{"formula": "a free-standing (111) film of 5 cation layers cut from cubic (Fm-3m) ZrO2", "case": "with 2 H2O taken up on each face per 45 Å² cell", "xc": "r2SCAN on r2SCAN+rVV10 geometries", "remark": "not checked against measurements; the film left that phase as it relaxed, and what it became depends on the search; sensitive to the arrangement of H", "magnitude of the difference between its faces' vacuum levels [eV]": 0.00}